Simulation summary

Calculations on neodymium scandium manganese germanide (Nd2Sc2Mn4Ge7) (Fmm2) with DFT-PBE yield an average volume per atom of 18 Å³/atom. Calculations on Pb3Fe2CrO8 (P21) with PBE+U yield a largest atomic spin magnetic moment of 4.250 μ_B. Calculations on manganese mercury germanide (Mn2HgGe) (Pmmm) with DFT-PBE yield an average volume per atom of 16 Å³/atom. With WC, we obtain for VPd3 intermetallic (I4/mmm) a total magnetic moment per atom of 0.2 μB/atom. With PET-OMAD-S+D3(BJ) (machine-learned potential), we obtain for yttrium scandium indium nitride (YSc3InN5) (Cm) (+2% (010) biaxial strain) an average volume per atom of 12 Å³/atom. With DFT-PBEsol, we obtain for TiGeSi (Fdd2) a lattice constant a of 4.876 Å, a lattice constant b of 8.616 Å, a c-axis lattice parameter of 8.356 Å, a calculated density of 5.622 g/cm^3, a ⟨d_NN⟩ of 2.568 Å and a minimum distance from Si to its nearest neighbors of 2.568 Å. Calculations on Zr2GeO3 (P-6m2) (lattice fixed to that of Ti2GeO3) with DFT-PBEsol yield a calculated E_g of 0.0 eV. Calculations on GeSi3O8 (Cmmm) with DFT-PBEsol yield an average volume per atom of 8 Å³/atom.